Computed values

| Crystal | Space group | Case | Method | Net spin on the atom (in its Voronoi cell) [electrons] |
|---|---|---|---|---|
| diamond cubic elemental silicon | Fd-3m, cubic | In_Si-Sn_Si associate, charge 0, spin 1/2, about C3v symmetry, nucleus: Si with 4 Si at 2.35 to 2.36 Å, 5.86 Å from the atom with the most spin, mean of 3 alike | r²SCAN on HSE06 geometries | 0.015 |